Calculated properties

HfZrNbN3 [P3m1] (on the lattice of HfTiNbN3) was studied in DFT (PBEsol), where its electronic DOS in a window of about ±0.2 eV centered on the Fermi energy equals 0.317 states/eV per atom.

Within r2SCAN+rVV10, C3H5AuClN [No. 11] is found to have a theoretical direct gap Eg,dir of 3.929 eV.

Within DFT (r2SCAN), hanawaltite (Hg7O3Cl2) (+2% biaxial (001) strain at constant perpendicular cell length) (remark: without LO-TO splitting) is found to have an ω_max(Γ) of 543 cm⁻¹.

Sb6SeS5 [P1] (at 2 GPa) was studied in r2SCAN+D3(BJ), where its maximum first-shell bond length around selenium equals 3.000 Å and its volume change equals -6.616 %.

C18H14O2Se2 [No. 2] was studied in r2SCAN+rVV10 (remark: doubtful), where its directional harmonic mean hole mass ⟨1/mh*⟩⁻¹ equals 1.447 m_e.

ordered Hf0.25Zr0.75CoNiIn [No. 215] was studied in mBEEF, where its theoretical Eg equals 0.0 eV.

When As2S3 (phase not stated) is measured, the smallest direct gap is 2.8 eV (single crystal, absorption). Within PBEsol+D3(BJ), orpiment (As2S3) [P21/c] is found to have a theoretical direct gap Eg,dir of 2.052 eV.

CoIn2TiO6 [R3] (+0.75% biaxial strain in the (0001) plane) was studied in PBEsol+DMFT, where its largest screened d-shell local moment in the paramagnetic phase equals 2.850 μ_B and its max. instantaneous d moment equals 2.878 μ_B.